Q: What does DFT-r2SCAN give for InTeSeS glass (atomic ratio In:Te:Se:S = 20:14:46:20) (remark: a learned potential made the glass)?
A: The ε(0) is 18.747.